Calculated properties

Within r²SCAN+rVV10, Rb3KCaCl6 in R-3c, rhombohedral is found to have a magnitude of the K quadrupole coupling constant of 2.51 MHz, a highest-frequency K NQR line of 1.26 MHz, a Vzz(Ca) of -0.26 ×10²¹ V/m², an electric field gradient asymmetry η at the calcium nucleus of 0.00, a magnitude of the Ca quadrupole coupling constant of 0.256 MHz and a highest-frequency Ca NQR line of 0.055 MHz.
Within r²SCAN+rVV10, CaYbPBr in R3m, rhombohedral is found to have a Vzz(Ca) of 1.49 ×10²¹ V/m², an electric field gradient asymmetry η at the calcium nucleus of 0.00, a magnitude of the Ca quadrupole coupling constant of 1.47 MHz, a highest-frequency Ca NQR line of 0.315 MHz, a Vzz(P) of 1.57 ×10²¹ V/m² and an electric field gradient asymmetry η at the phosphorus nucleus of 0.00.